Task: estimate the rVV10 result for C4H12F4O2Se2Sn2 (space group P-1) (at 0.5 GPa).
Answer: min. optical phonon freq. at Γ (imag. as negative) 54.60 cm-1

Task: estimate the DFT (r2SCAN) result for Nb5CN4 (space group R-3m, #166) (P = 20 GPa).
Answer: DOS within ~0.2 eV of EF 0.386 states/eV per atom

Q: What does DFT (r2SCAN) give for intermetallic W2MoCo3 (space group Pmm2, #25) ((010) plane strained biaxially by +2.4%) (remark: doubtful)?
A: The E_strained − E_unstrained is 10.47 meV/atom.

Q: What does GW (G₀W₀@r2SCAN) give for Ag2CdGeS2Se2 (space group Fmm2)?
A: The theoretical bandgap energy is 1.12 eV.

Task: estimate the HSE06+D3 result for C10H12P2O4 (space group P-1) (remark: doubtful).
Answer: hole effective mass (harmonic mean over directions) 2.538 m_e

Q: What does BEEF-vdW give for Ta2Nb2Ru5Co (space group P-1) (remark: doubtful: it includes the strain energy of another functional's geometry)?
A: The configurational energy relative to the ordered Cm structure containing 80% unlike pairs is -0.104 meV/atom.

Task: estimate the DFT (r2SCAN) result for intermetallic BaMgIn3 (space group I-4m2, #119) (-1.5% uniaxial deformation along [100]).
Answer: V/N 29.2 Å^3/atom

Q: What does DFT-LDA give for TiSeS4 (space group P2/m, #10) ((100) plane strained biaxially by -1.2%) (remark: doubtful: it relaxed to a cell whose proportions differ from the given one's by over 8%)?
A: The V/N is 18.5 Å^3/atom.

Q: What does DFT (PBEsol) give for Ba2Cu2CoO2Se2 (space group I4/mmm)?
A: The lattice parameter a is 3.930 Å, the length of lattice vector c is 20.42 Å, the crystal density is 6.851 g/cm3 and the mean nearest-neighbor separation is 2.349 Å.

Task: estimate the DFT (r2SCAN) result for PbZn4Se2Te3 (space group I-4m2, #119).
Answer: hole effective mass (harmonic mean over directions) 0.664 m_e

Q: What does LDA (VWN) give for Ba2BiAsO6 (space group Fm-3m, #225)?
A: The theoretical bandgap energy is 1.48 eV.

Q: What does PET-OMat-S (machine-learned potential) give for the titanium vanadium aluminum carbide Ti5VAlC3 (space group R3m, #160) (-0.5% uniaxial deformation along [0001])?
A: The V/N is 13.0 Å^3/atom.

Task: estimate the DFT (PBEsol) result for the manganese iron phosphide MnFe3P4 (space group Pmm2, #25) (remark: without LO-TO splitting).
Answer: maximum zone-center phonon frequency (no LO-TO splitting) 406 cm-1

Task: estimate the DFT (PBEsol) result for intermetallic Ag3Rh3Ir6Al4 (space group Cm, #8) (remark: without LO-TO splitting).
Answer: maximum zone-center phonon frequency (no LO-TO splitting) 359 cm-1

Task: estimate the HSE06@PBE result for PbZnS2 (space group P3m1) (at 2 GPa).
Answer: theoretical lowest direct band-gap energy E_dir 2.079 eV

Task: estimate the r2SCAN+SOC result for WMo3S6Se2 (space group Imm2) (+5.4% shear strain between [001] and [100]).
Answer: theoretical lowest direct band-gap energy E_dir 1.024 eV

Task: estimate the DFT (r2SCAN) result for intermetallic CdAg3 (space group P6_3/mmc, #194).
Answer: crystal density 10.07 g/cm3, mean nearest-neighbor separation 2.921 Å, lattice parameter a 5.879 Å, length of lattice vector c 4.802 Å and mean distance between the cadmium site and the 12 closest atoms 2.944 Å

Task: estimate the PET-OMAD-S (machine-learned potential) result for intermetallic LaAuGa6 (space group P4/mmm, #123) ((001) plane strained biaxially by -3%).
Answer: E_strained − E_unstrained 6.510 meV/atom and direction-averaged in-plane stress σip (positive for tension) -1.719 GPa

Task: estimate the PET-OMAD-S (machine-learned potential) result for intermetallic CaCu2Al (space group P6_3/mmc, #194).
Answer: min. optical phonon freq. at Γ (imag. as negative) 52.97 cm-1

Q: What does r2SCAN+D3(BJ) give for C22H18O2 (space group P-1) (at 0.5 GPa) (remark: doubtful)?
A: The hole effective mass (harmonic mean over directions) is 3.776 m_e.

Task: estimate the r2SCAN+rVV10 result for intermetallic Hf3Ni4Zn2 (space group C2/m, #12).
Answer: formation enthalpy -0.38 eV/atom

Task: estimate the AM05 result for Ca2Cd3Cu2 (space group C2/m).
Answer: theoretical bandgap energy 0.00 eV

Q: What does DFT (PBEsol) give for CoAg3Cu4 (space group P2/m) (remark: without LO-TO splitting)?
A: The maximum zone-center phonon frequency (no LO-TO splitting) is 250 cm-1.

Q: What does TASK give for intermetallic TaNb2Mo2W6 (space group Cm, #8) ((100) plane strained biaxially by -3%)?
A: The DOS within ~0.4 eV of EF is 0.395 states/eV per atom.